Calculated properties

C7Ta6Zr (C2/m), under biaxial strain of +3% in the (001) plane by DFT-LDA -> calculated energy band gap 0.0 eV
Mg2NiAl (P63/mmc), -0.75% uniaxial strain along [1-100] by PBEsol+DMFT -> maximum long-time d-shell magnetic moment in the paramagnetic phase 0.018 μB, largest instantaneous d-shell magnetic moment 0.900 μB, effective mass enhancement 1.067